DFT results

According to RPBE on r²SCAN geometries, Ni-site Sn in NiAl (nickel monoaluminide) (space group Pm3̄m) (remark: not checked against measurements) has a heat of solution of tin (references: bulk Sn and bulk Ni) of 3.39 eV.
At the ωB97M-V//ωB97X-D3(BJ) level, gaseous HfCpH3 (name: (cyclopentadienyl)trihydridohafnium) shows a proportion of C 2p character in the vertically ionised molecular orbital of 86 %, a proportion of Hf 5d character in the vertically ionised molecular orbital of 10 % and an RMS radius of the orbital vacated by vertical ionization of 1.7 Å.
According to RPBE on rescaled r²SCAN geometries, the W-N pair (W on Al's site and interstitial N) in Al (space group Fm-3m) (108-site supercell) (remark: not checked against measurements; takes r2SCAN's k-mesh correction, which is too large for this functional; the interaction reaches far, so further shells and periodic images may matter; may not be converged with the k-mesh; only an order of magnitude, with no vibrational entropy) has a base-10 logarithm of the mass-action constant for pair formation at 100 °C (dilute solution, concentrations per host atom) of 3.1 and a base-10 logarithm of the mass-action constant for pair formation at 400 °C (dilute solution, concentrations per host atom) of 2.2.
At the HSE06 on r²SCAN geometries level, a Ga atom (bonded to 4 O; 3.67 Å from the defect) at an O vacancy (charge +2; the missing O was bonded to 2 In, 1 Ga and 1 Zn; nearest metals Zn at 1.9 Å, Ga at 2.0 Å, In at 2.3 Å, In at 3.1 Å and In at 3.6 Å) in low-density a-InGaZnO₄ model with ρ = 5.24 g·cm⁻³ (remark: such values missed their lab check; a learned potential made the glass; includes a lasting rearrangement of the glass) shows a C_Q(⁷¹Ga) of 19.5 MHz.
According to B3LYP-D4/C-PCM, the second intermediate in the aqueous cleavage of the Ge-O bond of GeF3-OSiH3 (a cluster model of SiGe's oxide) by H3PO4 (3 further explicit waters, etchant at 1 mol/L, associative path; at this point: adduct) has a r(Ge–O_leaving) of 1.850 Å.
At the DD-PBE0 on HSE06 geometries level, interstitial O in ordered Hf₀.₅Zr₀.₅O₂ (space group Pc) (polar orthorhombic phase, Hf and Zr in alternate (001) planes, charge -1, spin 1/2, about C1 symmetry, nucleus: Hf with 7 O at 2.06 to 2.22 Å, 2.07 Å from the atom with the most spin) (remark: this charge is never the stable one; the isotropic part lacks core polarization) shows a Hf-177 isotropic HFCC of -10.6 MHz and a dipolar ¹⁷⁷Hf hyperfine coupling constant T (A∥ = a_iso + 2T) of -0.42 MHz.
At the DFT (r2SCAN) level, (111) cleavage through a layer of substitutional Mg on Cu sites in Cu (copper) (space group Fm3̄m) (4.52 Mg per nm² or 1 per 4 primitive cells of the plane, neutral cell, cut between atomic planes 2.06 Å apart) (remark: not checked against measurements) shows a relaxed work of separation W_sep (both surfaces combined) of 2.66 J m-2.
At the transition-state theory on r²SCAN+rVV10 level, the reaction CH3* + H* → CH4(g) (recombinative desorption) at facing atoms of two dimer rows (Si-CH3 and Si-H) on otherwise uncovered silicon (001) surface with 2×1 periodicity (2.36 nm² cell) (remark: this method missed its lab check on barriers; a bare dimer is flat rather than buckled in some state; a state with two lone dangling bonds may have a lower, spin-polarized form) shows a log10 of k in 1/s for the activated step at a temperature of 400 °C of -7.6, a log10 of k in 1/s for the activated step at a temperature of 600 °C of -2.8, a log10 of k in 1/s for the activated step at a temperature of 800 °C of 0.2 and a log10 of k in 1/s for the activated step at a temperature of 1000 °C of 2.3.
According to r²SCAN with a full core hole, an O atom (neighbours In at 2.13 Å (which has 5 O), In at 2.16 Å (5 O), Ga at 2.20 Å (5 O), In at 2.33 Å (5 O); 2.44 Å from the defect) at an O vacancy (charge +2; the missing O was bonded to 4 In; nearest metals In at 2.1 Å, In at 2.5 Å, In at 2.6 Å, In at 2.7 Å and Zn at 3.6 Å) in amorphous In-Ga-Zn oxide (In:Ga:Zn = 2:1:1) (remark: such values missed their lab check; a learned potential made the glass) has an O K-edge NEXAFS onset shift referenced to the same atom without the defect of -0.27 eV and an E_centroid(with defect) − E_centroid(without defect) for the same atom's O K-edge absorption of -0.28 eV.
At the DFT (r2SCAN) level, O-site N adjacent to O-site F in α-alumina (charge 0, C1 symmetry, atom: the defect's F, with 4 Al as neighbours) shows a largest wavenumber from the one-atom partial Hessian (rest of the lattice frozen) of 444 cm-1, a single-atom vibrational frequency along the axis of intermediate stiffness with all other atoms frozen of 364 cm-1 and a lowest principal Einstein frequency of the atom with the rest of the lattice held fixed of 290 cm-1.
According to DFT (r2SCAN), a Zn atom (bonded to 4 O; 3.58 Å from the defect) at an O vacancy holding one H (charge -1; as H on metal; the missing O was bonded to 3 In and 1 Zn; nearest metals Zn at 1.7 Å, In at 2.1 Å, In at 2.4 Å, In at 2.5 Å and In at 3.5 Å) in amorphous In-Ga-Zn oxide (In:Ga:Zn = 3:1:2) (remark: not checked against measurements; a learned potential made the glass; it may ionize in a larger cell; metals trap two of the electrons, and in HSE06 such forms are almost never as stable as charge +1; without the cell's charged background, about 0.2 eV higher per unit of positive charge; with the core hole its sign may differ) has an initial-state ΔBE(Zn 1s) vs. the Zn mean in the defect-free film of 0.32 eV and an initial-state Zn 1s core-level shift (CLS) from the same atom's binding energy in the pristine structure of -0.10 eV.
At the r²SCAN ΔSCF on r²SCAN+rVV10 geometries level, an F atom (in C5H3F6O2; bonded to C; one of 6 alike) of reacted hexafluoroacetylacetone (enol) (turned into C5H3F6O2 (with H from the slab, on Si)) on (2×1)-reconstructed Si₀.₅Ge₀.₅(100) with each dimer atom capped by a single H (coverage 0.82 per nm²) (remark: not checked against measurements; one random arrangement of the alloy; other products may be lower) shows a F 1s binding energy shift relative to F bonded to C in gas-phase hexafluoroacetylacetone (1.34 Å from its heavy neighbor) of -1.85 eV, an initial-state part of the F 1s shift (relative to F bonded to C in gaseous Hhfac, 1.34 Å from its heavy neighbour) of -0.95 eV and a final-state (screening) part of the F 1s shift (relative to F bonded to C in gaseous Hhfac, 1.34 Å from its heavy neighbour) of -0.90 eV.
According to optB88-vdW//rev-vdW-DF2, BH₂(ads) on F-precovered Mo(110) with an F areal density of 7.1 × 10^14 cm⁻² (1.12 nm² cell) (remark: the same calculation in rev-vdW-DF2 missed its lab check on clean surfaces; the layer rearranges into a higher form than its reference, and a lower one may exist) has a formation energy ΔEf with respect to gaseous BH₃ and H₂ of -1.77 eV and a ΔΔE_ads vs. clean surface (positive = weaker binding) of 0.54 eV.
According to DFT (r2SCAN), Si-site Mg adjacent to O-site F in quartz (silica) (space group P3₂21) (charge -1) has a mean QTAIM charge q(O) of 2 atoms 2.2 Å from the centre of the defect of -1.58 e, a net Bader charge of one oxygen atom located 2.3 Å from the centre of the defect of -1.59 e, a net Bader charge of one silicon atom located 2.5 Å from the centre of the defect of 3.24 e, a net Bader charge of one oxygen atom located 3.0 Å from the centre of the defect of -1.61 e, a net Bader charge of one oxygen atom located 3.3 Å from the centre of the defect of -1.61 e and a net Bader charge of one silicon atom located 3.3 Å from the centre of the defect of 3.21 e.
According to LAK on r²SCAN geometries, a Zn atom (neighbours O at 1.90, 1.92 and 1.92 Å; nearest metal In at 2.73 Å; 1.96 Å from the defect) at an O vacancy (charge +1; the missing O was bonded to 2 In and 2 Zn; nearest metals Zn at 2.0 Å, In at 2.0 Å, In at 2.1 Å, Zn at 2.2 Å and Zn at 3.1 Å) in amorphous In-Ga-Zn oxide (In:Ga:Zn = 5:1:6) (remark: a learned potential made the glass; it may ionize in a larger cell; this form is never the stable one in HSE06) has a s contribution to the local spin moment in the PAW sphere of 0.038 electrons, a p-orbital spin population in the atom's PAW sphere of 0.053 electrons and a spin-up minus spin-down d occupation in the atom's PAW sphere of 0.008 electrons.
According to scalar-relativistic LDA, a two-atom system of uncharged Be and Cu in free space (lowest electronic state found, relative to the separate atoms) (remark: not checked against measurements) has an E_int at R = 0.35 Å of 653.6 eV, an E_int at R = 0.4 Å of 466.6 eV, an E_int at R = 0.45 Å of 342.7 eV, an E_int at R = 0.5 Å of 255.0 eV, an E_int at R = 0.6 Å of 142.4 eV and an E_int at R = 0.7 Å of 80.30 eV.